Task: estimate the r2SCAN+rVV10 on rescaled r2SCAN geometries result for F bound to the Pt vacancy in Al₂Pt (Fm3̄m) (F next to 2 Al) (remark: not checked against measurements; the lowest interstitial has a host atom off its site, which may take a high barrier to reach; in the undisturbed crystal it would dissolve less, bind to vacancies more strongly and perhaps move faster).
Answer: binding energy E_b between the vacancy and the F interstitial (zero-point vibrations omitted, positive if binding is favourable) 1.77 eV and vacancy trap binding energy for the fluorine interstitial (attraction positive, r2SCAN ZPVE included) 1.77 eV

Q: What does r2SCAN+rVV10 on rescaled r2SCAN geometries give for F bound to a monovacancy in Pd (Fm3̄m) (F next to 12 Pd) (remark: not checked against measurements; run without spin, though r2SCAN would give the crystal moments)?
A: The binding energy E_b between the vacancy and the F interstitial (zero-point vibrations omitted, positive if binding is favourable) is 2.48 eV and the vacancy trap binding energy for the fluorine interstitial (attraction positive, r2SCAN ZPVE included) is 2.52 eV.